When the reaction cyclo[CH(O)CHCH2CH2CHCH]* → chd* + O* on Rh(100) (chd: 1,3-cyclohexadiene) is calculated with harmonic transition-state theory on optB88-vdW//rev-vdW-DF2 (remark: the same calculation in rev-vdW-DF2 missed its lab check on barriers), the log10 of the forward rate constant in s⁻¹ (200 °C) is 5.0, the log10 of the forward rate constant in s⁻¹ (300 °C) is 6.5, the log10 of the forward rate constant in s⁻¹ (400 °C) is 7.5 and the log10 of the backward rate constant in s⁻¹ (300 °C, per site at unit coverages) is -0.4.